Calculated properties

Crystal & System & Functional & Remark & Result \\
\hline
Cl on O's site in amorphous Ga-Zn oxide (Ga:Zn = 1:2) & charge -1, as a chloride ion, with two electrons trapped near it, with Cl bonded to Zn at 2.31 Å, Zn at 2.47 Å, Zn at 2.79 Å & r²SCAN & a learned potential made the glass; in a larger cell the conduction band may take its electrons & highest harmonic vibrational frequency of the defect atoms (host fixed) 235 cm-1; Bader charge on that Cl atom -0.68 e \\
N_O in a-InGaZnO$_4$ & charge -1, as a nitride ion, with N bonded to Zn at 1.89 Å, Zn at 1.89 Å, Zn at 1.99 Å, In at 2.07 Å & r²SCAN & a learned potential made the glass & highest harmonic vibrational frequency of the defect atoms (host fixed) 678 cm-1; Bader charge on that N atom -1.47 e \\